DD-RSH-CAM run on monoclinic hafnium dioxide, In_Hf center (remark: a charge may not be stable; this method missed its lab check) finished: transition level below conduction band (-1/-3) = 0.12 eV